slab model of the orthorhombic Pca21 HfO<sub>2</sub> (011) surface (free-standing, 10 cation layers), bulk P ∥ c, clean slab by PBEsol on r2SCAN+rVV10 geometries (remark: not checked against measurements; includes the effect of the field from its faces' net charge; it may have no barrier to the lower form; only metastable) → excess energy per surface area (mean of both faces, relative to the crystal) 1.857 J/m², energy relative to the bulk monoclinic (P21/c) phase 490.4 meV per cation
a free-standing (101) film of 2 cation layers cut from tetragonal (P42/nmc) ZrO2, indexed on a 3.6 × 3.6 × 5.2 Å cell, with 4 × (O replaced by 2 F) on each face per 45 Å² cell by r2SCAN+rVV10 (remark: not checked against measurements; the film left that phase as it relaxed, and what it became depends on the search; the phase may yet survive in DFT) → excess energy per surface area (mean of both faces, relative to the crystal and free HF and H2O at 0 K) -1.234 J/m², energy relative to the bulk monoclinic (P21/c) phase and free HF and H2O at 0 K -814.7 meV per cation, energy change from the bare film (per O replaced by 2 F, taking up HF and giving off H2O, negative if favorable) -1.864 eV, magnitude of the difference between its faces' vacuum levels 0.00 eV
slab model of the orthorhombic Pca21 Hf<sub>0.5</sub>Zr<sub>0.5</sub>O<sub>2</sub> (101) surface (free-standing, 5 cation layers), spontaneous polarization along c, Hf/Zr/Hf/Zr plane sequence, bare slab by PBEsol on r2SCAN+rVV10 geometries (remark: not checked against measurements; includes the effect of the field from its faces' net charge; it may have no barrier to the lower form; only metastable) → excess energy per surface area (mean of both faces, relative to the crystal) 1.745 J/m², energy relative to the bulk monoclinic (P21/c) phase 856.7 meV per cation